Calculated properties

[r²SCAN, by a search for non-collinear orders] Nd2Ir2O7 (Fd-3m) (remark: 4f moments left out): total magnetic moment allowing for noncollinear order = 1.99 μB per formula unit
[r²SCAN, by a search for non-collinear orders] HgAuMn (I4mm, #107): total magnetic moment allowing for noncollinear order = 4.48 μB per formula unit
[r²SCAN, by a search for non-collinear orders] BaCo3N2 (P-3m1): total magnetic moment allowing for noncollinear order = 0.00 μB per formula unit